Calculated properties

Mg₃Ga, slab model of the (111) surface, about 12 Å thick by MVS (remark: doubtful) -> N(E) within ~0.2 eV of E_F 0.316 states/eV per atom
Pt4Ni8Al11Ga in I4/mmm by HSE06 -> N(E) within ~0.4 eV of E_F 0.299 states/eV per atom